DFT results

Crystal  Space group  System  Method  Remark  Result
amorphous-phase InGaZnO$_4$  -  O atom (neighbours Zn at 1.87 Å (which has 4 O), In at 2.08 Å (5 O), In at 2.16 Å (6 O), Zn at 2.32 Å (4 O); 2.36 Å from the defect) at an O vacancy holding two H (charge +1; as two H on metals; the missing O was bonded to 2 In, 1 Ga and 1 Zn; nearest metals Ga at 2.1 Å, In at 2.2 Å, Zn at 2.3 Å, In at 2.5 Å and Zn at 3.2 Å)  r²SCAN  a learned potential made the glass; the structure isn't a minimum in HSE06; this form is never the stable one in HSE06  ¹⁷O a$_{iso}$ -51.0 MHz; ¹⁷O hyperfine principal value (smallest in magnitude) -21.0 MHz; intermediate-magnitude principal value of the ¹⁷O hyperfine tensor -21.0 MHz; oxygen-17 principal hyperfine parameter A of largest magnitude -112 MHz
non-crystalline Ga-Zn oxide of metal composition Ga:Zn = 2:1  -  O atom (neighbours Ga at 1.89 Å (which has 4 O), Ga at 1.90 Å (3 O), Ga at 2.05 Å (6 O), Ga at 2.34 Å (5 O); 3.51 Å from the defect) at an O vacancy holding one H (charge 0; as H on metal; the missing O was bonded to 3 Ga; nearest metals Ga at 1.6 Å, Ga at 2.1 Å, Ga at 2.1 Å, Zn at 3.4 Å and Ga at 3.5 Å)  r²SCAN  not checked against measurements; a learned potential made the glass; this form is never the stable one in HSE06  ¹⁷O a$_{iso}$ -39.6 MHz; ¹⁷O hyperfine principal value (smallest in magnitude) -31.0 MHz; intermediate-magnitude principal value of the ¹⁷O hyperfine tensor -31.0 MHz; oxygen-17 principal hyperfine parameter A of largest magnitude -56.8 MHz
monoclinic HfO2  P21/c  Ru on Hf's site, net spin 1 μB at charge -3 and 0 μB at charge -4, in a metastable form at charge -3  HISS  one charge is never the lowest (negative U); a lower electronic state was found; such values missed their lab check  relaxation energy in charge state -3, from the equilibrium geometry of charge state -4 1.88 eV; relaxation energy in charge state -4, from the equilibrium geometry of charge state -3 2.01 eV
gaseous MoOF3⁻  -  triplet, anion of: trifluorooxomolybdenum  ωB97X-D3(BJ)  -  q$_{Hirshfeld}$(Mo) 0.64 e; q$_{Hirshfeld}$(O) -0.48 e; q$_{Hirshfeld}$ per F atom -0.40 e; Hirshfeld spin density on Mo 1.73; Hirshfeld spin density on O 0.03; Hirshfeld spin density on each fluorine atom 0.08
polar orthorhombic (Pca21) Hf0.5Zr0.5O2 with Ce on 6.25% of the cation sites  -  (001) film at -3% biaxial strain, one quasi-random Hf15Zr15Ce2O64 cell  r2SCAN+rVV10  not checked against measurements  one third of the trace of the static dielectric tensor at fixed strain 22.1; out-of-plane static dielectric constant at fixed strain 24.6; average high-frequency dielectric constant ε$_∞$ 5.05; static k value along the long a-axis at fixed strain 19.1; strain-clamped static dielectric constant ε$_{bb}$ 22.6; static dielectric tensor component ε$_{33}$ at fixed strain, with 3 along the polar axis c 24.6
gaseous WOCl3(NCMe)  -  name: (acetonitrile)trichlorooxotungsten  ωB97M-V//ωB97X-D3(BJ)  not checked against measurements; a ground state's spin is unsure  EA_ad 1.81 eV
amorphous SiO2 with 4.1 OH per nm²  -  reaction O-H* + HfCp(NMe2)3 → O-Hf(C5H5)(NMe2)2* + HNMe2 (HfCp(NMe2)3 = (cyclopentadienyl)tris(dimethylamido)hafnium) at a full inhibitor layer of 1,3-dimethylimidazol-2-ylidene (bound by IMe + H* → C5H9N2*; 0.7 per nm²), 1.45 nm² cell  r2SCAN+rVV10  an unconfirmed saddle; one patch of a glass that a learned potential made; the slab has a lower form  r‡(H–N) for the reacting atoms 1.40 Å; r‡(Hf–O) for the reacting atoms 3.25 Å; r‡(O–H) for the reacting atoms 1.10 Å; r‡(Hf–N) for the reacting atoms 2.16 Å
zincblende GeSi  -  tungsten incorporated on the germanium sublattice (WGe), ordered configuration, charge state 0, spin S = 2/2, n$_{def}$ = 1 × 10²⁰ cm⁻³  r2SCAN + T-matrix and Boltzmann transport  this method missed its lab check; leaves out scattering by the defect's spin or reorientation; the real, disordered material conducts heat much less well  κ$_L$ (300 K, defect mass perturbation only) 48.9 W/mK; LTC at 300 K with the defect modelled solely by changes in interatomic force constants 65.9 W/mK
amorphous Al$_2$O$_3$ with 7.2 OH/nm²  -  reaction Ru(tmm)(CO)3 → Ru(tmm)(CO)2* + CO (Ru(tmm)(CO)3 = tricarbonyl(trimethylenemethane)ruthenium) at a full inhibitor layer of acetic acid (bound by AcOH + OH* → C2H3O2* + H2O; 5.4 per nm²), less one molecule per cell,, 1.11 nm² surface unit cell, gas-phase pressure of 10 Pa  transition-state theory on HSE06-D3(BJ)//r2SCAN+rVV10  not checked against measurements; from a constrained structure, not a true saddle; one patch of a glass that a learned potential made; the final products' energy is unknown; the reference layer relaxed to a lower form; the slab has a lower form; with estimated vibrations  base-10 logarithm of the per-site net rate in s⁻¹ at 150 °C, assuming no competing reactions -34.4; base-10 logarithm of the per-site net rate in s⁻¹ at 250 °C, assuming no competing reactions -27.9; base-10 logarithm of the per-site net rate in s⁻¹ at 350 °C, assuming no competing reactions -23.4
first intermediate in the aqueous cleavage of the Si-Si bond of SiH2(OH)-Si(SiH3)(GeH3)2 (a cluster model of SiGe) by F⁻  -  3 further explicit waters, etchant at 1 mol/L, associative path; at this point: adduct  B3LYP-D4/C-PCM  -  Si–Si_LG distance (LG: leaving group) 2.375 Å; interatomic distance between Si and F in the new bond 1.843 Å; angle between the newly formed bond and the leaving-group bond 88 degrees
C-doped InP (F-43m, 6.1×10²⁰ cm⁻³, 3.12% of P sites substituted)  -  neutral dopants in a periodic supercell, lattice constants fixed at the undoped r2SCAN+rVV10 values, without SOC  r²SCAN  not checked against measurements  computed energy gap of the pure host crystal 1.083 eV
Ru_W–V_S complex in free-standing monolayer 2H-WS$_2$  -  -  HSE06  a hybrid suits the metal reservoir poorly; not checked against measurements  formation energy when neutral (from hcp Ru, bcc W and α-S) 4.12 eV
antipolar orthorhombic (Pbca) ZrO2 with Ge on 6.25% of the cation sites  -  clamped to the polar phase's (001) plane at -1% biaxial strain, in its own lowest orientation, one quasi-random Zr30Ge2O64 cell  r2SCAN+rVV10  -  V per cation 33.20 Å³; (σ$_{xx}$ + σ$_{yy}$)/2 with z along the plane normal, tensile positive -0.8 GPa
zirconium nitride (ZrN)  Fm$\bar{3}$m  vacancy-mediated tin diffusion, substitutional on the N site, paired with V_N  optB86b-vdW on r2SCAN geometries  the same calculation in r2SCAN missed its lab check  E$_a$ for diffusion at constant c$_v$ 2.96 eV
atomic Co adsorbed on Co/Si-terminated CoSi(100)  -  -  rev-vdW-DF2  -  d(Co_ads–Si_surf), shortest 2.16 Å; shortest bond from adsorbate Co to surface Co 2.45 Å
HF attack on a TiF$_3$-OTi(OH)$_3$ cluster representing TiO$_2$ with Ti–O bond rupture in aqueous medium  -  1 M etchant, 3 more waters treated explicitly, bond from the metal to the incoming group forms first  r2SCAN-D4/SMD//B3LYP-D4  this method missed its lab check; rough, as its top isn't a saddle; the metal has fewer neighbors than in many solids, so may react far more easily than its film; the metal may hold too few waters; ωB97M-V's barriers on metals are below measured ones; forms with a further bridge, which can be much lower, were left out  maximum Gibbs energy rise from the reactants or any minimum to a later transition state at 25 °C 54.7 kJ/mol; decadic logarithm of the Eyring–Polanyi rate per bond in s⁻¹ at 25 °C with etchant at 1 mol dm⁻³ 3.2